Computed values

At the r²SCAN level, GaSn [Pm-3m] shows an absorptive part of the interband relative permittivity at 3 eV of 5.0 and an absorptive part of the interband relative permittivity at 5 eV of 1.0. According to r²SCAN, Au2Nb3Ta4 [C2/m, monoclinic] has an absorptive part of the interband relative permittivity at 0.5 eV of 144, an absorptive part of the interband relative permittivity at 0.75 eV of 84, an absorptive part of the interband relative permittivity at 1 eV of 55, an absorptive part of the interband relative permittivity at 1.25 eV of 37, an absorptive part of the interband relative permittivity at 1.5 eV of 32 and an absorptive part of the interband relative permittivity at 2 eV of 25. According to r²SCAN, ThRh2 [P63/mmc] has an absorptive part of the interband relative permittivity at 0.5 eV of 40, an absorptive part of the interband relative permittivity at 0.75 eV of 31, an absorptive part of the interband relative permittivity at 1 eV of 23, an absorptive part of the interband relative permittivity at 1.25 eV of 19, an absorptive part of the interband relative permittivity at 1.5 eV of 26 and an absorptive part of the interband relative permittivity at 2 eV of 30. At the r²SCAN level, Ba3Al2SnGe [Imm2] shows an absorptive part of the interband relative permittivity at 3 eV of 12 and an absorptive part of the interband relative permittivity at 5 eV of 5.3. According to r²SCAN, Sc2SiSe [R-3m, rhombohedral] has an absorptive part of the interband relative permittivity at 3 eV of 9.9 and an absorptive part of the interband relative permittivity at 5 eV of 7.8. At the r²SCAN level, AgPd8As2 [C2/m, monoclinic] shows an absorptive part of the interband relative permittivity at 3 eV of 9.8 and an absorptive part of the interband relative permittivity at 5 eV of 5.8. According to r²SCAN, CoNi2Se4 [Imma, orthorhombic] has an absorptive part of the interband relative permittivity at 0.5 eV of 55, an absorptive part of the interband relative permittivity at 0.75 eV of 38, an absorptive part of the interband relative permittivity at 1 eV of 31, an absorptive part of the interband relative permittivity at 1.25 eV of 27, an absorptive part of the interband relative permittivity at 1.5 eV of 23 and an absorptive part of the interband relative permittivity at 2 eV of 19. At the r²SCAN level, ZnPdMg2 [Cmcm, orthorhombic] shows an absorptive part of the interband relative permittivity at 3 eV of 7.4 and an absorptive part of the interband relative permittivity at 5 eV of 3.4. At the r²SCAN level, AuCu2Sc3 [P4/mmm, tetragonal] shows an absorptive part of the interband relative permittivity at 3 eV of 7.9 and an absorptive part of the interband relative permittivity at 5 eV of 9.2. According to r²SCAN, Au4Ag3Mn [I4/mmm, tetragonal] has an absorptive part of the interband relative permittivity at 0.5 eV of 27, an absorptive part of the interband relative permittivity at 0.75 eV of 22, an absorptive part of the interband relative permittivity at 1 eV of 30, an absorptive part of the interband relative permittivity at 1.25 eV of 20, an absorptive part of the interband relative permittivity at 1.5 eV of 11 and an absorptive part of the interband relative permittivity at 2 eV of 6.9. At the r²SCAN level, Al4Ag2La3 [C2/m, monoclinic] shows an absorptive part of the interband relative permittivity at 3 eV of 10 and an absorptive part of the interband relative permittivity at 5 eV of 7.6. According to r²SCAN, Sn3Ru2Sr [Cmcm, orthorhombic] has an absorptive part of the interband relative permittivity at 0.5 eV of 51, an absorptive part of the interband relative permittivity at 0.75 eV of 40, an absorptive part of the interband relative permittivity at 1 eV of 25, an absorptive part of the interband relative permittivity at 1.25 eV of 18, an absorptive part of the interband relative permittivity at 1.5 eV of 16 and an absorptive part of the interband relative permittivity at 2 eV of 11. At the r²SCAN level, ZnAgSr [C2/m, monoclinic] shows an absorptive part of the interband relative permittivity at 0.5 eV of 85, an absorptive part of the interband relative permittivity at 0.75 eV of 39, an absorptive part of the interband relative permittivity at 1 eV of 24, an absorptive part of the interband relative permittivity at 1.25 eV of 20, an absorptive part of the interband relative permittivity at 1.5 eV of 19 and an absorptive part of the interband relative permittivity at 2 eV of 16. At the r²SCAN level, Zn2Pt5Si [Pbam, orthorhombic] shows an absorptive part of the interband relative permittivity at 0.5 eV of 31, an absorptive part of the interband relative permittivity at 0.75 eV of 46, an absorptive part of the interband relative permittivity at 1 eV of 59, an absorptive part of the interband relative permittivity at 1.25 eV of 61, an absorptive part of the interband relative permittivity at 1.5 eV of 49 and an absorptive part of the interband relative permittivity at 2 eV of 22. According to r²SCAN, Sr3CaZn8 [R3m] has an absorptive part of the interband relative permittivity at 3 eV of 5.1 and an absorptive part of the interband relative permittivity at 5 eV of 5.6. At the r²SCAN level, perovskite PdEuH3 shows an absorptive part of the interband relative permittivity at 0.5 eV of 53, an absorptive part of the interband relative permittivity at 0.75 eV of 25, an absorptive part of the interband relative permittivity at 1 eV of 6.2, an absorptive part of the interband relative permittivity at 1.25 eV of 1.2, an absorptive part of the interband relative permittivity at 1.5 eV of 1.5 and an absorptive part of the interband relative permittivity at 2 eV of 3.4. At the r²SCAN level, InPd6La [P4/mmm, tetragonal] shows an absorptive part of the interband relative permittivity at 0.5 eV of 15, an absorptive part of the interband relative permittivity at 0.75 eV of 28, an absorptive part of the interband relative permittivity at 1 eV of 28, an absorptive part of the interband relative permittivity at 1.25 eV of 39, an absorptive part of the interband relative permittivity at 1.5 eV of 31 and an absorptive part of the interband relative permittivity at 2 eV of 26. At the r2SCAN+rVV10 level, BaAsN [C2/m] shows an absorptive part of the interband relative permittivity at 0.5 eV of 4.2, an absorptive part of the interband relative permittivity at 0.75 eV of 1.8, an absorptive part of the interband relative permittivity at 1 eV of 1.4, an absorptive part of the interband relative permittivity at 1.25 eV of 4.5, an absorptive part of the interband relative permittivity at 1.5 eV of 9.0 and an absorptive part of the interband relative permittivity at 2 eV of 3.1. At the r²SCAN level, Pd3Pt2Ga2 [C2/m] shows an absorptive part of the interband relative permittivity at 0.5 eV of 54, an absorptive part of the interband relative permittivity at 0.75 eV of 39, an absorptive part of the interband relative permittivity at 1 eV of 31, an absorptive part of the interband relative permittivity at 1.25 eV of 26, an absorptive part of the interband relative permittivity at 1.5 eV of 23 and an absorptive part of the interband relative permittivity at 2 eV of 19. According to r²SCAN, Sn4ZnPd3Ca2 [P-4m2, tetragonal] has an absorptive part of the interband relative permittivity at 0.5 eV of 63, an absorptive part of the interband relative permittivity at 0.75 eV of 35, an absorptive part of the interband relative permittivity at 1 eV of 25, an absorptive part of the interband relative permittivity at 1.25 eV of 18, an absorptive part of the interband relative permittivity at 1.5 eV of 15 and an absorptive part of the interband relative permittivity at 2 eV of 9.1. At the r²SCAN level, LaY2Al [Immm] shows an absorptive part of the interband relative permittivity at 3 eV of 12 and an absorptive part of the interband relative permittivity at 5 eV of 4.2. At the r²SCAN level, Zr4LaN6 [Cmcm, orthorhombic] shows an absorptive part of the interband relative permittivity at 0.5 eV of 9.1, an absorptive part of the interband relative permittivity at 0.75 eV of 17, an absorptive part of the interband relative permittivity at 1 eV of 8.6, an absorptive part of the interband relative permittivity at 1.25 eV of 5.5, an absorptive part of the interband relative permittivity at 1.5 eV of 1.4 and an absorptive part of the interband relative permittivity at 2 eV of 0.80. According to r²SCAN, Mo3NaS3 [P63/m, hexagonal] has an absorptive part of the interband relative permittivity at 3 eV of 17 and an absorptive part of the interband relative permittivity at 5 eV of 9.5. According to r²SCAN, Ga3Pt2Ca3 [Cmcm, orthorhombic] has an absorptive part of the interband relative permittivity at 0.5 eV of 88, an absorptive part of the interband relative permittivity at 0.75 eV of 46, an absorptive part of the interband relative permittivity at 1 eV of 35, an absorptive part of the interband relative permittivity at 1.25 eV of 25, an absorptive part of the interband relative permittivity at 1.5 eV of 16 and an absorptive part of the interband relative permittivity at 2 eV of 11. At the r²SCAN level, Be2Ir [Cmcm, orthorhombic] shows an absorptive part of the interband relative permittivity at 3 eV of 13 and an absorptive part of the interband relative permittivity at 5 eV of 8.9. According to r²SCAN, Zn5Pt4La2 [Fmmm, orthorhombic] has an absorptive part of the interband relative permittivity at 3 eV of 12 and an absorptive part of the interband relative permittivity at 5 eV of 8.7. At the r²SCAN level, Ga7Cu2Y3 [Cmmm, orthorhombic] shows an absorptive part of the interband relative permittivity at 3 eV of 14 and an absorptive part of the interband relative permittivity at 5 eV of 8.3. At the r²SCAN level, GaInPt6Ba2 [R-3m, rhombohedral] shows an absorptive part of the interband relative permittivity at 3 eV of 11 and an absorptive part of the interband relative permittivity at 5 eV of 5.2. At the r²SCAN level, Au2PbP2 [Cmcm] shows an absorptive part of the interband relative permittivity at 0.5 eV of 42, an absorptive part of the interband relative permittivity at 0.75 eV of 31, an absorptive part of the interband relative permittivity at 1 eV of 27, an absorptive part of the interband relative permittivity at 1.25 eV of 21, an absorptive part of the interband relative permittivity at 1.5 eV of 14 and an absorptive part of the interband relative permittivity at 2 eV of 12. At the r²SCAN level, Ga5Ru2Ba2 [P4/mmm, tetragonal] shows an absorptive part of the interband relative permittivity at 3 eV of 11 and an absorptive part of the interband relative permittivity at 5 eV of 8.5. According to r²SCAN, AlMg4Sc3 [Immm, orthorhombic] has an absorptive part of the interband relative permittivity at 3 eV of 7.7 and an absorptive part of the interband relative permittivity at 5 eV of 6.1. At the r²SCAN level, InMg4Sr [Pmma, orthorhombic] shows an absorptive part of the interband relative permittivity at 0.5 eV of 25, an absorptive part of the interband relative permittivity at 0.75 eV of 27, an absorptive part of the interband relative permittivity at 1 eV of 38, an absorptive part of the interband relative permittivity at 1.25 eV of 47, an absorptive part of the interband relative permittivity at 1.5 eV of 49 and an absorptive part of the interband relative permittivity at 2 eV of 29.